[r2SCAN+rVV10] clean Pt(111) surface, reaction Ru(EtCp)(NC4H4) → Ru(EtCp)* + NC4H4* (Ru(EtCp)(NC4H4) = (ethylcyclopentadienyl)(pyrrolyl)ruthenium), supercell area of 1.07 nm² (remark: this method missed its lab check on barriers; a lower, reacted state exists; its electronic state is in doubt): activation barrier (from the adsorbed state) = 0.66 eV
[HSE06-D3(BJ)//r2SCAN+rVV10] amorphous Al2O3 surface with an OH density of 7.2 nm⁻², reaction O-[C4H12NSi]* + MoO2(acac)2 → O-MoO(acac)2(O[C4H12NSi])* (MoO2(acac)2 = bis(acetylacetonato)dioxomolybdenum) at a full inhibitor layer of bis(dimethylamino)dimethylsilane (bound by SiMe2(NMe2)2 + H* → SiC4H12N* + C2H7N; 1.8 per nm²), supercell area of 1.11 nm² (remark: not checked against measurements; crowded by its periodic images; one patch of a glass that a learned potential made; the slab has a lower form): activation barrier (from the adsorbed state) = 2.99 eV